Simulation summary

Q: What does HSE give for SrS2O6 (space group R-3, no. 148)?
A: The calculated lowest direct bandgap is 6.98 eV.

Q: What does HSE give for SrRu2O6 (space group P-31m) (remark: without scattering by spins)?
A: The BTE-calculated a-axis lattice thermal conductivity κ_L at T = 300 K at the HSE06 level is 9.82 W/mK, the bb component of the lattice thermal conductivity tensor at 300 K (BTE with HSE06 force constants) is 9.82 W/mK, the c-axis lattice thermal conductivity at 300 K from the Boltzmann transport equation with HSE06 is 4.10 W/mK, the HSE06-BTE average κ_lat at 300 K with no isotope scattering is 8.02 W/mK and the κ_L along the highest-κ_L direction (HSE06, 300 K) is 9.82 W/mK.

Q: What does HSE give for InS (space group Cmce)?
A: The calculated energy band gap is 1.16 eV.
In experiments on InS (orthorhombic, Pnnm), the band gap is 1.9 eV.

Task: estimate the r²SCAN result for the (1 1 3) face of Ir2Pt6BeSi3 (space group P-4m2, no. 115).
Answer: specific surface energy 2.11 J/m^2

Task: estimate the Boltzmann equation in PET-MAD, on a structure that the potential relaxed and DFT didn't result for Be2B2O5 (space group P21) (temperature: 300).
Answer: off-diagonal share of the lattice thermal conductivity at 300 K in an MLIP-based BTE calculation 0.36 %, four-phonon scattering rate normalized to the total rate for heat-carrying phonons at 300 K (BTE with MLP force constants) 1.8 %, Λ at κ_cum/κ_L = 0.5 (MLP-based phonon BTE, 300 K) 151.2 nm, MLIP lattice thermal conductivity in the a direction at 300 K from the phonon BTE 70.45 W/mK, lattice thermal conductivity along the b axis at 300 K from the Boltzmann transport equation with a machine-learning potential 106.55 W/mK and phonon thermal conductivity along the c axis at 300 K from the BTE with an ML potential 66.69 W/mK

Q: What does r²SCAN give for GaMo4Se4S4 (space group F-43m, no. 216)?
A: The average volume per atom is 19.9 Å3/atom.

Task: estimate the r²SCAN result for ordered W0.5Mo0.5Tc (space group Fm-3m, no. 225).
Answer: formation enthalpy 0.06 eV/atom

Q: What does r²SCAN give for Fe3Co2NiSi2 (space group P-4m2, no. 115)?
A: The B_0 is 210 GPa.

Q: What does Boltzmann equation in the hybrid HSE06 give for Na2PbNiO4 (space group P2/m, no. 10) (temperature: 300)?
A: The avg. phonon linewidth/frequency (300 K, BTE, HSE06) is 2.93 % and the coherence fraction κ_C/κ_L at 300 K (HSE06, BTE) is 5.39 %.

Task: estimate the r²SCAN result for KHgSbTe3 (space group Pmn2_1, no. 31).
Answer: B_0 12 GPa

Q: What does r²SCAN give for Ca4Ti2Ta3N9 (space group P2/m)?
A: The elastic shear modulus is 157 GPa and the E-modulus is 378 GPa.

Q: What does r²SCAN give for ScRh3Ga2 (space group Cmmm, no. 65)?
A: The B_0 is 188 GPa.

Task: estimate the HSE result for IrPO4 (space group Imma, no. 74).
Answer: calculated lowest direct bandgap 3.36 eV and bandgap calculated with spin–orbit coupling (SOC) 3.35 eV

Q: What does r²SCAN give for BaSiI (space group I-4, no. 82) (temperature: 300)?
A: The highest principal lattice thermal conductivity (LTC) at 300 K from an r2SCAN phonon BTE calculation is 0.29 W/mK, the Tr(κ_L)/3 of the isotopically pure material at 300 K (BTE, r2SCAN functional) is 0.27 W/mK, the proportion of heat-carrying phonon scattering due to four-phonon interactions in an r2SCAN BTE calculation at 300 K is 14.5 %, the r2SCAN BTE mean free path Λ_50 at 50% thermal conductivity accumulation at 300 K is 6.1 nm, the phononic thermal conductivity κ_ph parallel to the crystallographic a axis at 300 K from the BTE at the r2SCAN level is 0.26 W/mK and the r2SCAN lattice thermal conductivity κ_L in the b direction at 300 K from the phonon Boltzmann equation is 0.26 W/mK.

Task: estimate the r²SCAN result for Hf8S (space group P-62m, no. 189).
Answer: mass per unit volume 12.94 g/cm³, signed distance to the hull of all other phases (positive above) 120 meV/atom, cohesive energy E_c 6.31 eV/atom and N(E_F) 0.68 per eV per atom

Task: estimate the Boltzmann equation in PET-MAD, on a structure that the potential relaxed and DFT didn't result for Ca2AuP (space group Fm-3m, no. 225) (temperature: 300).
Answer: mean LTC at 300 K (phonon Boltzmann equation, machine-learned force field) 1.12 W/mK, κ_ph at 300 K along the most thermally conductive direction, from the BTE using a machine learning potential (MLP) 1.12 W/mK, min. principal κ_L (300 K, BTE, MLIP) 1.12 W/mK, ratio of largest to smallest principal lattice thermal conductivity at 300 K from the phonon Boltzmann equation with a machine-learnt potential 1.00, orientation-averaged phonon thermal conductivity at 300 K excluding phonon-isotope scattering (BTE with MLIP force constants) 1.13 W/mK and average fractional linewidth Γ/ω at T = 300 K from the phonon BTE with an ML potential 7.33 %